r2SCAN+rVV10 gives the reaction Mo(NtBu)2(NMe2)* + H2 → MoH(NtBu)2* + HNMe2 on hydroxylated monoclinic ZrO2(-111), with 4.5 bridging OH per nm², carrying the product of O-H* + Mo(NtBu)2(NMe2)2 → O-Mo(NtBu)2(NMe2)* + HNMe2 (1.33 nm² supercell) a Bader net atomic charge of the reacting Zr at the saddle point of 2.67 e, a Bader net atomic charge of the reacting Mo at the saddle point of 2.27 e and a Bader net atomic charge of the reacting N at the saddle point of -1.14 e.